With r2SCAN, we obtain for La11In9Al4 (No. 65) a field gradient Vzz (Al) of -2.53 ×10²¹ V/m², a field gradient's asymmetry (Al) of 0.41, a quadrupole coupling size (Al) of 8.95 MHz and a highest NQR line (Al) of 2.60 MHz.
With r2SCAN, we obtain for Hf2In2C (No. 166) a field gradient Vzz (Hf) of 9.62 ×10²¹ V/m², a field gradient's asymmetry (Hf) of 0.00, a quadrupole coupling size (Hf) of 784 MHz, a highest NQR line (Hf) of 168 MHz, a field gradient Vzz (In) of -22.9 ×10²¹ V/m² and a field gradient's asymmetry (In) of 0.00.
With r2SCAN, we obtain for MnRhCuZn (No. 119) a field gradient Vzz (Cu) of 3.62 ×10²¹ V/m², a field gradient's asymmetry (Cu) of 0.00, a quadrupole coupling size (Cu) of 19.2 MHz, a highest NQR line (Cu) of 9.62 MHz, a field gradient Vzz (Zn) of -0.91 ×10²¹ V/m² and a field gradient's asymmetry (Zn) of 0.00.
Calculations on LaTiIr2Ga (No. 119) with r2SCAN yield a field gradient Vzz (La) of 10.8 ×10²¹ V/m², a field gradient's asymmetry (La) of 0.00, a quadrupole coupling size (La) of 53.6 MHz, a highest NQR line (La) of 11.5 MHz, a field gradient Vzz (Ti) of 0.90 ×10²¹ V/m² and a field gradient's asymmetry (Ti) of 0.00.